First-principles data

At the ωB97M-V//r2SCAN+rVV10 level, the etch step (*F)2(*O)2(*OH)GaF → the surface without it + GaF3(g) (GaF3 leaving; once the site has reacted with 3 HF) on bare amorphous InGaZnO4 (1.16 nm² cell) (remark: not checked against measurements; one patch of a glass that a learned potential made; other bonds change too) shows a reaction energy with the separated products as the final state of 3.46 eV.
According to HSE06 ΔSCF on r2SCAN geometries, an O atom (neighbours Ga at 1.83 Å (which has 4 O), Zn at 1.86 Å (4 O), In at 2.08 Å (5 O); 3.05 Å from the defect) at an O vacancy holding one H (charge +1; as H on metal; the missing O was bonded to 2 In, 1 Ga and 1 Zn; nearest metals In at 2.0 Å, In at 2.2 Å, Ga at 2.3 Å, Zn at 2.9 Å and Ga at 3.3 Å) in amorphous In-Ga-Zn oxide (In:Ga:Zn = 3:1:2) (remark: not checked against measurements; a learned potential made the glass; without the cell's charged background, about 0.2 eV higher per unit of positive charge) has a ΔE$_{B}$(O 1s) with respect to the pristine-film O average of 0.18 eV.
At the r2SCAN with semicore states level, a Ga atom (bonded to 5 O at 1.93 to 2.00 Å) in In-Ga-Zn oxide (amorphous, 1:1:2 metal atomic ratio) (defect-free, quenched sample 1) (remark: such values missed their lab check; a learned potential made the glass) shows a ⁷¹Ga C_Q of 19.9 MHz.
According to HSE06 ΔSCF on r2SCAN+rVV10 geometries, a Si atom (in F3Si; bonded to 3 F, and to C of the surface) of reacted SiF4 (split into CH3F3Si (with CH3 from the slab, with no bond to the surface) and F (on Si)) on α-cristobalite SiO2(101) with 2.4 OSiMe3 and 2.4 OH per nm² (coverage 0.61 per nm²) (remark: not checked against measurements; one of several forms of this termination; other products may be lower) has a XPS chemical shift of Si 2p3/2 vs. Si bonded to 4 F in SiF$_{4}$(g) of -3.14 eV.
According to binary-encounter-Bethe (BEB) theory on Hartree-Fock orbitals with an ωB97M-V threshold, gaseous BiPh2 (name: diphenylbismuth) (remark: not checked against measurements) has a maximum of the total ionization cross section σ$_{ion}$(E) for electron collisions of 29.5 Å² and an incident electron energy at maximum ionization cross section of 70 eV.
According to PBEsol, wurtzite GaN doped with 33.3% Sb on the cation sites (stress-free, one quasi-random Ga32Sb16N48 cell, single domain) (remark: not checked against measurements) has a stiffness tensor element c$_{11}$ of 208 GPa, a stiffness tensor element c$_{12}$ of 87 GPa, a stiffness tensor element c$_{13}$ of 84 GPa, a stiffness tensor element c$_{33}$ of 160 GPa and a stiffness tensor element c$_{44}$ of 47 GPa.
At the r2SCAN+rVV10 level, the reaction Si-CH3 + H2S → Si-SH + CH4 of one molecule with one Si-CH3 bond in Si$_{27}$C$_{18}$O$_{45}$H$_{54}$ supercell representing low-k OSG (SiCOH) with 2 terminal methyls per 3 Si (lowest found in a search over such bonds) (remark: barely checked against measurements; the glass is a bond-switching model; probably about 0.2 eV too low, to judge by coupled cluster on molecules) shows a barrier height ΔE‡ relative to the infinitely separated molecule and glass of 1.97 eV.
According to rev-vdW-DF2, CH$_{3}$C(CH$_{3}$)NH/Rh(111) has a ΔE$_{ZPE}$ upon adsorption of 0 eV, a total net Bader charge summed over the adsorbate atoms of -0.27 e, an adsorption-induced work function change at a coverage of one adsorbate per 1.01 nm² of -0.80 eV and an ω$_{max}$ of the adsorbate (harmonic) of 3265 1/cm.
At the PBE0-D3(BJ)//ωB97X-D3(BJ) level, the reactant complex of the gas-phase reaction RuO4 + SiF(OSiH3)3 → RuO3(OSi(OSiH3)3)F (singlet; second reactant: a molecular model of a fluoride; surface modeled: silica) (remark: not checked against measurements) shows a ΔH_298 with respect to the isolated reactants of -17.4 kJ/mol.
At the rev-vdW-DF2//r2SCAN+rVV10 level, the reaction CH3* + H* → CH4(g) (recombinative desorption) at two bonded surface atoms (Ga-CH3 and N-H) on otherwise adsorbate-free GaN(10$\bar{1}$0) surface (1.32 nm² cell) (remark: not checked against measurements) shows an energy change of reaction, final state = separated products of 1.50 eV, a ΔE(ads. products), pre-desorption reaction energy of 1.30 eV and an E$_{des}$ (product) of 0.19 eV.
At the r2SCAN + dilute-defect thermodynamics level, RuSi in Pm$\bar{3}$m (0.2 at.% excess Ru) (remark: this method missed its lab check on diffusion in compounds) shows an E$_{a}$,eff(V_Ru, 300 °C), formation plus migration of 5.13 eV, an E$_{a}$,eff(V_Si, 300 °C), formation plus migration of 1.95 eV, an Arrhenius activation energy of Ru antisite-vacancy pair diffusion at 300 °C, including defect formation and migration of 5.63 eV and a Q$_{eff}$ for diffusion via divacancies at 300 °C, E$_{f}$ + E$_{m}$ of 3.82 eV.
According to ωB97M(2)//PBE0-D3(BJ), gaseous ZrF4 (10 Pa in 100 Pa of N2) (remark: not checked against measurements) has a log10 of the monomeric fraction of all formula units in equilibrium at 100 °C of -1.2, a log10 of the monomeric fraction of all formula units in equilibrium at 200 °C of 0.0, a log10 of the monomeric fraction of all formula units in equilibrium at 300 °C of 0.0 and a log10 of the monomeric fraction of all formula units in equilibrium at 400 °C of 0.0.
According to r2SCAN, a vacancy–B defect pair (v$_{Ga}$–B$_{Ga}$) in zinc blende GaAs in F$\bar{4}$3m (charge -3, Cs symmetry, local vibrational mode: the 3rd highest of 3) has a fraction of the mode's kinetic energy localized on the defect's B atom of 0.93, a kinetic energy distribution (KED) fraction for the more strongly contributing of 2 As atoms located 2.21 Å from the defect B of 0.02, a proportion of the vibrational mode's kinetic energy carried by an As neighbour 2.21 Å away from the B of the defect (lesser share of 2 such neighbours) of 0.02 and a tilt of the defect B atom's oscillation direction away from ⟨110⟩ of 0 deg.
At the LC-ωPBE-D3(BJ)/SMD//B3LYP-D4 level, Ge–Ge bond cleavage in the SiGe cluster model GeH(SiH$_{3}$)$_{2}$-GeH$_{3}$ by HF$_{2}$⁻ in aqueous solution (3 further explicit waters, etchant at 1 mol/L, direct path with no adduct) (remark: this method missed its lab check; ωB97M-V's barriers for Ge and SiGe are far above those from measured etch rates) shows a Gibbs energy of activation at 25 °C taken as the largest increase from the reactants or any preceding minimum of 183.3 kJ/mol and a lg(k/s⁻¹) per bond from Eyring theory at 25 °C and c(etchant) = 1 mol/L of -19.3.
At the ωB97M-V//ωB97X-D3(BJ) level, the gas-phase dissociation B(OMe) → B + OCH3 (remark: not checked against measurements) shows a bond strength (BDE, 0 K) of 6.31 eV.
At the PBEsol on rescaled r2SCAN geometries level, decohesion at a (111) layer of interstitial hydrogen atoms in Cu in Fm$\bar{3}$m (4.52 H per nm² or 1 per 4 primitive cells of the plane, neutral cell, cut between atomic planes 2.06 Å apart) shows an E$_{seg}$ per H atom (bulk → relaxed cleavage surface, negative values weaken cohesion) of -0.70 eV and a relative change in relaxed W$_{sep}$ vs. the pure crystal of -15.4 %.
According to r2SCAN, host Ga-O bond close to the interface of an amorphous Al$_{2}$O$_{3}$ film on amorphous InGaZnO$_{4}$ (2.3 Å into the amorphous InGaZnO4 from interface 1, total charge 0, reaction: among the atoms of Ga-O + HF, a step that breaks Ga-O and O-H and forms O-H) (remark: one path at one site in one model; a more direct path may be much lower; not checked against measurements) has a transition-state energy relative to the isolated neutral site and gas-phase HF of 0.11 eV.
According to PW6B95-D3(BJ)//ωB97X-D3(BJ), SiCl(CH$_{3}$)$_{3}$ + N$_{2}$H$_{4}$ → Si(CH$_{3}$)$_{3}$(NHNH$_{2}$) + HCl (gas-phase protonolysis) has a ΔH$_{rxn}$ at 298 K of 56.5 kJ/mol.
According to r2SCAN-D4/SMD//B3LYP-D4, the aqueous cleavage of the Si-C bond of SiF-CH2 at a corner of the cage Si4(CH2)6, whose other corners bear H (a cluster model of SiC) by OH⁻ (3 further explicit waters, etchant at 1 mol/L, associative path) (remark: this method missed its lab check) has a Gibbs energy of activation at 25 °C taken as the largest increase from the reactants or any preceding minimum of 116.3 kJ/mol and a lg(k/s⁻¹) per bond from Eyring theory at 25 °C and c(etchant) = 1 mol/L of -7.6.
At the a collision-limit estimate on ωB97M(2)//PBE0-D3(BJ) level, the gas-phase reaction P(iBu)Cl2 → PCl2 + iBu (remark: not checked against measurements) shows a log10 of the upper-bound first-order rate constant (s⁻¹) in the high-pressure limit at 200 °C of -12.8, a log10 of the upper-bound first-order rate constant (s⁻¹) in the high-pressure limit at 300 °C of -7.0 and a log10 of the upper-bound first-order rate constant (s⁻¹) in the high-pressure limit at 400 °C of -3.0.
According to a collision-limit estimate on CCSD(T)//PBE0-D3(BJ), the gas-phase reaction AlEt3(NMe3) → AlEt3 + NMe3 (remark: not checked against measurements) has a log10 of the upper-bound first-order rate constant (s⁻¹) in the high-pressure limit at 200 °C of 6.2, a log10 of the upper-bound first-order rate constant (s⁻¹) in the high-pressure limit at 300 °C of 8.4 and a log10 of the upper-bound first-order rate constant (s⁻¹) in the high-pressure limit at 400 °C of 10.0.
At the rev-vdW-DF2 level, SiH3(NEt2) adsorbed on bare cubic TaN(100), distorted (coverage 0.65 per nm², reacted: split into SiC4H11N (on N and Ta) and 2 × H (on Ta), 2 Si-H bonds opened) (remark: the same calculation in r2SCAN+rVV10 missed its lab check; the thin slab distorts; the surface is metastable, as it has a lower form; other products may be lower) shows an energy change on reactive adsorption of the gas-phase molecule (negative if exothermic) of -2.18 eV.
At the r2SCAN + Boltzmann transport level, (0001) surface of hexagonal close-packed ruthenium with one adsorbed carbon atom per surface cell (101 Å² surface cell) (remark: this method missed its lab check) shows a drift-momentum loss fraction 1 − p on electron scattering (specular = 0) of 0.412, a Δρ·d per surface, thick-film limit of 2.95 μΩ cm nm, a diffuse scattering cross section per defect of 38.2 Å² and a defect contribution to resistivity times film thickness, relative to the clean surface and normalized to 1 defect/nm² of 2.73 μΩ cm nm.
According to HISS, an S vacancy with added 2 F near the interface of amorphous SiO2 on monolayer MoS2 (1.5 Å into the monolayer MoS2 from interface 1) (remark: one site in one model; a nearby site is lower; a lower state of another sort isn't counted; not checked against measurements) has a binding energy against dissociation into 2 free F atoms (positive = bound), with charge 0 conserved of 6.59 eV.
At the PBE0-D3(BJ)//ωB97X-D3(BJ) level, the polar dissociation of an isolated OsBr$_{4}$ molecule to OsBr$_{3}$⁺ and Br⁻ by electron impact (remark: not checked against measurements; a ground state's spin is unsure) shows a thermodynamic energy threshold E$_{thr}$ at 0 K of 7.75 eV.
At the PBEsol + transition-state theory with r2SCAN vibrations level, a missing Os atom (v$_{Os}$) in Os$_{2}$Al$_{3}$ in I4/mmm (remark: the same calculation in r2SCAN missed its lab check on diffusion in compounds; a lower path may exist; uses lower magnetic states in which it wasn't relaxed) shows a log10 of the defect diffusivity in the basal plane in cm²/s at 300 °C of -24.0.
At the PBE0-D3(BJ) level, the gas-phase reaction SiCl3CH2CHCH2 → CH2CHCH2Cl + SiCl2 (remark: the same calculation in ωB97M-V missed its lab check on main-group barriers) shows a single-step activation enthalpy at 298 K of 317.2 kJ/mol and an entropy of activation at 298 K and 1 bar for a single step of -4 J/(mol K).
At the DD-PBE0 on HSE06 geometries level, C on O's site in α-Al2O3 in R-3c (charge -1, spin 1/2, about C2 symmetry, nucleus: Al with 6 O at 1.86 to 1.96 Å, 4.67 Å from the atom with the most spin, mean of 2 alike) shows an aluminum-27 nuclear quadrupole coupling eQV_zz/h of 1.71 MHz and a N↑ − N↓ in the atom's Voronoi cell of 0.003 electrons.
According to HSE06, wurtzite AlN with Hf on 8.33% of the cation sites and C on 8.33% of the anion sites (stress-free, one quasi-random Al44Hf4C4N44 cell) (remark: this method missed its lab check) has a calculated electronic band gap (counting any defect levels) of 3.99 eV.
At the r2SCAN+rVV10 level, HfCl4 adsorbed on a full inhibitor layer of butylphosphonic acid (bound by BuPO3H2 + OH* → PC4H10O3* + H2O; 3.4 per nm²) on a-MoO$_{3}$ surface (4.1 OH nm⁻²) representing the native oxide of molybdenum (1.46 nm² cell) (remark: not checked against measurements; a structure isn't fully relaxed; includes a rearrangement of the surface; one patch of a glass that a learned potential made) shows an E$_{ads}$ of the molecule (negative = bound) of -1.37 eV.
At the ωB97M-V/C-PCM//B3LYP-D4 level, F⁻-mediated splitting of In(OH)$_{2}$(H$_{2}$O)-NHIn(OH)$_{2}$(H$_{2}$O) (InN model cluster) at its In–N bond under aqueous conditions (3 further explicit waters, etchant at 1 mol/L, a path on which the metal first binds the new group) (remark: this method missed its lab check; the metal has fewer neighbors than in many solids, so may react far more easily than its film; the metal may hold too few waters; ωB97M-V's barriers on metals are below measured ones; forms with a further bridge, which can be much lower, were left out) shows a Gibbs energy of activation at 25 °C taken as the largest increase from the reactants or any preceding minimum of 66.5 kJ/mol and a lg(k/s⁻¹) per bond from Eyring theory at 25 °C and c(etchant) = 1 mol/L of 1.1.
At the transition-state theory on r2SCAN+rVV10 level, MoCl5 adsorbed on amorphous Ta2O5 with 4.7 OH per nm² (1.27 nm² cell, gas at 10 Pa) (remark: not checked against measurements; includes a surface proton's move; one patch of a glass that a learned potential made; the slab has a lower form) shows a log₁₀ of the equilibrium fractional surface coverage of the undissociated molecule at 250 °C, reactions excluded of 0.0.